Simulation summary

Task: estimate the DFT-LDA result for a 2D slab of ordered W0.5Mo0.5S2.
Answer: computed smallest direct gap 1.865 eV

Q: What does DFT (PBEsol) give for AlPd6Au (P4/mmm)?
A: The volume is 14.7 Å³/atom.

Task: estimate the DFT (PBEsol) result for KLaHfTiO6 (#216) (under 9 GPa).
Answer: volume 12.1 Å³/atom

Task: estimate the DFT (PBEsol) result for Ga2AlSbAs2 (#119).
Answer: bulk modulus 63 GPa

Task: estimate the PET-OMat-S (machine-learned potential) result for EuSrAsI (R3m) (+2.25% shear strain between [1-100] and [0001]).
Answer: energy relative to the unstrained cell 0.974 meV/atom and shear stress 0.398 GPa

Task: estimate the MACE-MPA-0 (machine-learned potential) result for SrCaSTe (R3m) (+2% uniaxial strain along [0001]).
Answer: volume 30.5 Å³/atom

Q: What does DFT (PBEsol) give for Y2Al5BN8 (#156)?
A: The hole mass (harmonic mean over directions) is 0.872 m_e.

Q: What does DFT-LDA give for ordered Sn0.25Si0.75O2 (#5)?
A: The mean electron effective mass is 0.62 m_e.

Task: estimate the DFT (PBEsol) result for the Nb-Fe-Co-Cu compound NbFeCo3Cu3 (#115).
Answer: formation energy 0.05 eV/atom

Q: What does vdW-DF-cx give for ordered W0.5Mo0.5BiBr (#187)?
A: The density of states within about 0.2 eV of the Fermi level is 1.025 states/eV per atom, the spin polarisation near the Fermi level is 14.57 % and the largest spin moment on one atom is 0.497 μB.

When unstrained SnS (orthorhombic, Pnma) is measured, the smallest direct gap is 1.3 eV (approximate).
Q: What does PBE0@PBE give for β-stannous sulfide (under uniaxial strain of -0.8% in the [001] direction) (remark: doubtful)?
A: The computed smallest direct gap is 1.930 eV.

Task: estimate the HSE06 hybrid DFT result for a 2D slab of ZrSnS4 (zirconium tin sulfide).
Answer: computed smallest direct gap 1.749 eV

Q: What does r2SCAN meta-GGA give for Cu3Au-type PdCu3 (remark: doubtful)?
A: The mean Fermi velocity is 6.784 10⁵ m/s.

Task: estimate the DFT (PBEsol) result for a 2D slab of ordered Mg0.5Cd0.5Cl2 (uniaxial strain εyy = +4%, y in-plane and ⊥ shortest lattice vector).
Answer: ionization energy 7.81 eV

Q: What does HSE06@PBE give for La2SSe2 (#187) ((10-10)-plane biaxial strain: -1.5%)?
A: The computed band gap is 2.18 eV.

Task: estimate the DFT (PBE) result for a sheet of PtS2.
Answer: lowest optical phonon at the zone centre (negative if imaginary) 291.0 cm⁻¹

Task: estimate the r2SCAN meta-GGA result for a sheet of NbSe2.
Answer: work function 5.03 eV

Q: What does DFT (PBE) give for niobium monophosphide (#187)?
A: The volume is 16.0 Å³/atom.

Q: What does DFT-LDA give for Ti5Al2C3 (R-3m)?
A: The volume is 12.6 Å³/atom.

Q: What does vdW-DF2 give for NaAgCl2 (sodium silver chloride) (#156)?
A: The volume is 23.9 Å³/atom.

Task: estimate the DFT (PBE) result for CuPO2 (#99).
Answer: formation energy -0.40 eV/atom

Task: estimate the GFN1-xTB (tight binding) result for GeSi5 (#156).
Answer: lowest optical phonon at the zone centre (negative if imaginary) 72.41 cm⁻¹

Task: estimate the DFT (PBEsol) result for PbAl2TiO6 (I-42m).
Answer: mean electron effective mass 1.40 m_e

Q: What does DFT (PBE) give for LiCuIn2Se4 (lithium copper indium selenide) (#82) ((001)-plane biaxial strain: -2.4%)?
A: The volume is 25.6 Å³/atom.